First-principles data

[r2SCAN] trigonal HfSc₂N₃ (P3̄m1, no. 164) (remark: metallic, and in good metals electrons carry most of the heat): Wiedemann–Franz electronic thermal conductivity at 300 K = 55 W/mK, Pugh's ratio B/G = 1.29, longitudinal wave speed cL = 7.94 km/s, shear wave velocity = 4.91 km/s, Debye velocity = 5.41 km/s, Debye temperature = 715 K, κL,min = 1.9 W/mK